Task: estimate the r2SCAN result for monoclinic Cu3Al2(SeO3)6 [#14].
Answer: nearest-neighbour bond length d(Se–O) 1.69 Å, nearest-neighbour bond length d(Al–O) 1.85 Å and nearest-neighbour bond length d(Cu–O) 1.93 Å

Task: estimate the r2SCAN result for cubic Cu6InO8Cl [#225].
Answer: nearest-neighbour bond length d(Cu–O) 1.90 Å, nearest-neighbour bond length d(In–O) 2.25 Å and nearest-neighbour bond length d(Cu–Cl) 3.22 Å

Q: What does r²SCAN+rVV10 give for triclinic C3H4N4 [#2]?
A: The nearest-neighbour bond length d(H–N) is 1.02 Å, the nearest-neighbour bond length d(C–H) is 1.08 Å, the nearest-neighbour bond length d(C–N) is 1.32 Å and the NN N–N separation is 1.32 Å.

Task: estimate the r²SCAN+rVV10 result for Y2CuScTe5 [Cmc21].
Answer: nearest-neighbour bond length d(Cu–Te) 2.54 Å, nearest-neighbour bond length d(Sc–Te) 2.77 Å and nearest-neighbour bond length d(Y–Te) 3.12 Å